r²SCAN+rVV10 predicts that the band of the skeletal bend at C bonded to four Si (mixed with the motion of the slab's own bonds; one mode per cell) at the reacting site after the step Si2H6(g) → Si2H5* + H* (at the two atoms of one dimer (bare Si and bare C)) on clean Si(001)-2×1 (2.4 nm² cell) (remark: not checked against measurements; this method's intensities are noisy on Si and Ge, and weak ones by twofold or more; the product may have lower forms) has an I_IR per cell (E ⊥ surface) of 0.1 km/mol.